cesium copper iodide Cs3Cu2I5 (space group Pnma, no. 62) by PBE → enthalpy of formation -1.0 eV per atom
lithium indium sulfide LiInS2 (space group Pna21, no. 33) by BEEF-vdW → enthalpy of formation -1.0 eV per atom
bismuth molybdenum oxide Bi2Mo3O12 (space group P21/c, no. 14) by RPBE (remark: it relaxed far from the starting structure) → enthalpy of formation -1.7 eV per atom
InSb2Se4Br (space group C2/m) by BEEF-vdW → enthalpy of formation -0.4 eV per atom